First-principles data

amorphous indium-zinc oxide (1:5 In:Zn), Zn atom (bonded to 4 O; 3.64 Å from the defect) at an O vacancy holding one H (charge +1; as H on metal; the missing O was bonded to 4 Zn; nearest metals Zn at 1.9 Å, Zn at 2.0 Å, Zn at 2.1 Å, Zn at 3.1 Å and Zn at 3.1 Å)
functional: LAK on r2SCAN geometries
remark: such values missed their lab check; a learned potential made the glass
quadrupole coupling C_Q of ⁶⁷Zn: 29.7 MHz

dipalladium silicide (Pd₂Si) (space group No. 189), Ir diffusion by exchange with a vacancy, on Pd's site, paired with a vacancy of Pd
functional: r²SCAN
Bader charge of Ir (in the lowest state): -1.57 e
magnetic moment of Ir (in the lowest state): 0 μB
relaxation volume (in the lowest state): -6.0 Å³
shortest Ir-Si distance (in the lowest state): 2.33 Å
shortest Ir-Pd distance (in the lowest state): 2.88 Å

the reaction C2H4* → 2 CH2* on Al-terminated Ni2Al3(10-11)
functional: harmonic transition-state theory on RPBE//rev-vdW-DF2
log10 of the forward rate constant in s⁻¹ (200 °C): -4.4
log10 of the forward rate constant in s⁻¹ (300 °C): -1.3
log10 of the forward rate constant in s⁻¹ (400 °C): 0.9
log10 of the backward rate constant in s⁻¹ (300 °C, per site at unit coverages): -4.5
log10 of the reaction probability per collision from the gas (300 °C): -7.9

Ti₄₈Si₁₂N₄₀ as a non-crystalline solid, melt-quenched, atoms at rest
functional: PBEsol + Kubo-Greenwood
remark: the same calculation in r2SCAN missed its lab check on glasses; quenched so fast that a real film may be bonded otherwise; a learned potential made the glass
residual resistivity: 244 μΩ cm

HfSiO4 (space group I41/amd), F on O's site next to P on Si's site, charge +1, spin 1/2, about Cs symmetry, nucleus: Si with 4 O at 1.62 to 1.65 Å, 2.71 Å from the atom with the most spin
functional: PBEsol on HSE06 geometries
remark: this charge is never the stable one
net spin on the atom (in its Voronoi cell): 0.024 electrons

titanium(III) nitride (TiN) (space group No. 225), ordered alloy with Mo on 1 of 8 Ti sites, neutral Ti7MoN8 cell of symmetry Fm-3m
functional: RPBE
mean lattice constant a (of the host's cell): 4.281 Å

aqueous hydrolysis of the silicon model compound SiH(SiH₃)₂-SiH₃ at the Si-Si bond, 4 further explicit waters, in pure water, an alternative to the lowest path found, associative path
functional: PBE0-D3(BJ)/SMD//B3LYP-D4
remark: this method missed its lab check
Gibbs energy barrier at 25 °C (largest rise from the reactants or any minimum reached first): 144.6 kJ/mol

Pd adatom on Ir(111), unreacted with the surface
functional: r2SCAN+rVV10
remark: this method missed its lab check
binding energy against the free atom (positive if bound): 4.01 eV

amorphous In-Ga-Zn-O (In:Ga:Zn = 1:2:1), O atom (bonded to 2 In and 2 Ga; 3.37 Å from the defect) at interstitial H (charge +1; as a hydroxyl; nearest metals Zn at 2.2 Å, Zn at 2.6 Å, Ga at 2.7 Å, Ga at 2.8 Å and In at 2.9 Å)
functional: r²SCAN
remark: not checked against measurements; a learned potential made the glass; without the cell's charged background, about 0.2 eV higher per unit of positive charge; with the core hole its sign may differ
initial-state O 1s binding-energy shift (relative to its element's mean in the defect-free film): 0.39 eV
initial-state O 1s binding-energy shift (relative to the same atom without the defect): 0.09 eV

pristine Cu₂O(111) surface, reaction Cu* + CF3COOH(g) → Cu(CF3COO)* + H* (on O) at a top Cu atom (originally bonded to 1 O), 1.24 nm² cell
functional: HSE06-D3(BJ)//r2SCAN+rVV10
remark: not checked against measurements
reaction energy of the ligand's uptake: -1.84 eV

[Mn(H₂PO₄)(H₂O)₅]²⁺ complex in water, octahedral, quintet, ligand bound by 1 phosphoryl O, protonated at phosphoryl O ×2; ligand, in any protonation state: phosphate
functional: B3LYP-D4/C-PCM with no outer waters
highest harmonic wavenumber: 3820 cm-1

orthorhombic Hf0.5Zr0.5O2(100) on amorphous SiO2, Hf atom (bonded to 6 O at 2.02 to 2.16 Å; 2.4 Å from the defect's centre; 3.9 Å into the orthorhombic Hf0.5Zr0.5O2 from the interface) at an O vacancy (charge +2; 4.5 Å into the orthorhombic Hf0.5Zr0.5O2 from the interface) in a stack
functional: PBEsol ΔSCF on HSE06 geometries
remark: atoms' shifts narrowly missed their lab check; one small model of the interface; the alloy is an ordered stand-in; includes a wider rearrangement of the stack; the frozen core made Hf's shifts 21% too large in test molecules
core-level Hf 4f binding-energy shift (relative to the same atom without the defect): 0.33 eV
initial-state part of the Hf 4f shift (relative to the same atom without the defect): 0.34 eV
final-state (screening) part of the Hf 4f shift (relative to the same atom without the defect): -0.01 eV

B4 SrO with 1 Be_Sr per 16 f.u., stress-free, space group P1
functional: HSE06 on r2SCAN+rVV10 geometries
remark: not checked against measurements; the wurtzite cell's phonons weren't tested
theoretical band gap: 3.98 eV

(111) surface of aluminum, initially bare, with 10.9 hydrogen atoms added per square nanometer, recoil ejection of AlH from the surface, kick along the outward normal to the group AlH as a whole, which has 3 Al-Al and 3 Al-H bonds to the surface and whose Al lies 1.58 Å below the highest atom, 0.83 nm² cell at 0 K
functional: r2SCAN molecular dynamics
remark: this method missed its lab check on differences between elements' cohesive energies; the fragment may still share charge with the slab where its flight was stopped
threshold recoil energy (at which the Al leaves as AlH4): 4.12 eV

elemental ruthenium (Ru) (space group No. 225), in hydrostatic tension
functional: r²SCAN
remark: run without spin, though a magnetic state lies lower at the highest stress; past the first instability in r2SCAN
volume change (at 16% mean linear strain): 56.1 %
volume change (at 18% mean linear strain): 64.3 %

Si₀.₅Ge₀.₅(100)(2×1) with two H per dimer (one on each atom), etch step (*Ge)2(*SiH)Ge• + IF5(g) → (*Ge)2(*SiH)GeF + IF4(g) (the dangling bond taking F from IF5), 1.22 nm² cell
functional: rev-vdW-DF2//r2SCAN+rVV10
remark: r2SCAN+rVV10 missed its lab check on barriers; a barrierless path may exist; one random arrangement of the alloy; semilocal DFT tends to lower or remove radicals' barriers
activation barrier (from the adsorbed state): -0.03 eV
transition-state energy (relative to the separated reactants): -0.36 eV

gas-phase RuH₂Cl₂ + AlH₃ ligand-exchange product complex before dissociation into RuH₃Cl and AlH₂Cl, triplet
functional: PBE0-D3(BJ)//ωB97X-D3(BJ)
remark: not checked against measurements
enthalpy at 298 K relative to the separated reactants: -185.1 kJ/mol

slab model of the orthorhombic Pca21 HfO₂ (010) surface (free-standing, 2 cation layers), polar axis c, in-plane lattice relaxed, with areas as cut, bare
functional: r2SCAN on r2SCAN+rVV10 geometries
remark: not checked against measurements; the film left that phase as it relaxed, and what it became depends on the search
excess energy per surface area (mean of both faces, relative to the crystal): 0.842 J/m²
energy relative to the bulk monoclinic (P21/c) phase: 753.2 meV per cation

the aqueous cleavage of the Zr-O bond of Zr(OH)3-OZr(OH)3 (a cluster model of ZrO2) by HF2⁻, 6 further explicit waters, etchant at 1 mol/L, a path on which the metal first binds the new group
functional: ωB97M-V/C-PCM//B3LYP-D4
remark: this method missed its lab check; includes the metal's uptake of water; the metal may hold too few waters; forms with a further bridge, which can be much lower, were left out
Gibbs energy of the product complex relative to the separated reactants (25 °C): -197.3 kJ/mol

hydroxylated bixbyite In2O3(111), with 3.4 bridging OH per nm², surface O atom (bonded to 2 H and In; donating an H bond to O; 0.5 Å above the adsorbate-free surface's top heavy atom) beside reacted acetylacetone (enol) (split into C5H7O2 (on In) and H (on O)), coverage 0.56 per nm²
functional: r2SCAN ΔSCF on r2SCAN+rVV10 geometries
remark: other products may be lower
core-level O 1s binding energy (from the vacuum level of the adsorbate-free surface, calibrated to one measured line): 537.78 eV
core-level O 1s binding-energy shift (relative to the substrate's own line): 3.91 eV
initial-state part of the O 1s shift (relative to the substrate's own line): 1.78 eV
final-state (screening) part of the O 1s shift (relative to the substrate's own line): 2.13 eV

reaction CH₃CH₂OH* → CH₃CH₂O* + H* on Rh(111) precovered with 1.3 hfac per nm², 1.57 nm² cell, hfac: hexafluoroacetylacetonate
functional: r2SCAN+rVV10//rev-vdW-DF2
remark: the same calculation in rev-vdW-DF2 missed its lab check on clean surfaces' barriers; the slab's lower magnetic state isn't used; the clean surface's cell may differ in width
energy of the transition state less that on the clean surface, both relative to the gas: -0.15 eV

SiHCl2 adsorbed on Si-terminated C54-TiSi2(111) precovered with 1.7 C6H6 per nm², 1.82 nm² cell
functional: rev-vdW-DF2
net Bader charge on the adsorbate: -0.54 e
work function change on adsorption: 0.44 eV
highest harmonic wavenumber of the adsorbate: 2060 cm-1

Mg-substituted polar orthorhombic Hf₀.₂₅Zr₀.₇₅O₂ with Mg on 6.25% of cation sites and 3.12% of the O sites vacant to compensate it, stress-free, one quasi-random Zr23Hf7Mg2O62 cell, lowest unconstrained path found for polarization reversal in 32 formula units
functional: r2SCAN+rVV10
volume per cation site (at the transition state): 33.51 Å³
theoretical band gap (at the transition state): 4.36 eV

tetragonal (P42/nmc) Hf0.5Zr0.5O2 with Eu on 6.25% of the cation sites and compensating vacancies on 1.56% of the O sites, stress-free, one quasi-random Hf15Zr15Eu2O63 cell
functional: HSE06 on r2SCAN+rVV10 geometries
remark: not checked against measurements; 4f levels left out
highest filled level relative to the polar Pca21 phase's (aligned at the anions): -0.08 eV
lowest empty level relative to the polar Pca21 phase's (aligned at the anions): 0.84 eV

gaseous CoH(iPr-amd)⁺, quintet, cation of: (N,N'-diisopropylacetamidinato)hydridocobalt
functional: r2SCAN-D4//ωB97X-D3(BJ)
remark: the triplet is spin-contaminated, so the true gap may differ much; a ground state's spin is unsure
electronic energy of the triplet relative to the quintet: 0.21 eV

amorphous In-Ga-Zn oxide (In:Ga:Zn = 2:1:3), O atom (bonded to 2 In and 1 Zn; 3.75 Å from the defect) at an O vacancy holding two H (charge 0; as two H on metals; the missing O was bonded to 2 In and 2 Zn; nearest metals In at 2.2 Å, In at 2.2 Å, Zn at 2.4 Å, Zn at 3.1 Å and Zn at 3.1 Å)
functional: r²SCAN
remark: such values missed their lab check; a learned potential made the glass
quadrupole coupling C_Q of ¹⁷O: 4.95 MHz
field-gradient asymmetry η: 0.23

gaseous CoCp(CO)(NCMe), name: (acetonitrile)(carbonyl)(cyclopentadienyl)cobalt
functional: ωB97M-V//ωB97X-D3(BJ)
remark: a ground state's spin is unsure
electronic energy of the triplet relative to the singlet: 0.03 eV

zincblende gallium monoarsenide (space group No. 216), missing As atom complexed with Sn on the Ga site, charge +1, spin 1/2, about Cs symmetry
functional: HSE
remark: this charge is never the stable one
net spin on all the As atoms: 0.35 electrons
net spin on all the Ga atoms: 0.56 electrons
net spin on all the Sn atoms: 0.09 electrons

VSi2 (space group P6222), interstitial Br, Br takes a site of Si and pushes that atom out, under 1 bar of Br2, if no compound forms
functional: r2SCAN+rVV10 on rescaled r2SCAN geometries
remark: not checked against measurements; the lowest interstitial has a host atom off its site, which may take a high barrier to reach; in the undisturbed crystal it would dissolve less, bind to vacancies much more strongly and perhaps move faster
log10 of the solubility in Br atoms per host atom (100 °C): -111.5
log10 of the solubility in Br atoms per host atom (400 °C): -63.9
log10 of the solubility in Br atoms per host atom (800 °C): -41.7

adsorbate-free GaN(101̄0), reaction SiH2Cl2(g) → SiH2Cl* + Cl* (dissociative adsorption; SiH2Cl goes to the Ga atom and Cl to the N atom) at two top atoms that face each other across a trough (bare Ga and bare N), 1.32 nm² cell
functional: transition-state theory on HSE06-D3(BJ)//r2SCAN+rVV10
remark: r2SCAN+rVV10 missed its lab check on barriers; a lower path may exist
log10 of the rate of crossing the barrier in s⁻¹ (from the gas at 1 Torr, per free site, 700 °C): -9.1
log10 of the rate of crossing the barrier in s⁻¹ (from the gas at 1 Torr, per free site, 900 °C): -7.2
log10 of the rate of crossing the barrier in s⁻¹ (from the gas at 1 Torr, per free site, 1100 °C): -5.8
log10 of the rate constant of crossing the barrier in s⁻¹ (from the adsorbed state, 700 °C): -2.2
log10 of the rate constant of crossing the barrier in s⁻¹ (from the adsorbed state, 900 °C): 0.2
log10 of the rate constant of crossing the barrier in s⁻¹ (from the adsorbed state, 1100 °C): 2.0

two α-In₂Se₃-type In₂S₃ layers, the upper one fourfold side down and the lower one fourfold side up, sliding from AcBbA BcCaB to AcBbA CaAbC stacking, at +4% biaxial strain, sites lettered from the bottom, anions in capitals
functional: r2SCAN+rVV10
remark: this method missed its lab check
width of a shear domain wall (Frenkel-Kontorova model): 2.89 nm

NO group replacing one S atom in a suspended 1T-HfS₂ monolayer
functional: HSE
remark: such sites, shapes and spins missed their lab check
net spin moment (charge 0): 1 μB
net spin moment (charge -1): 0.0 μB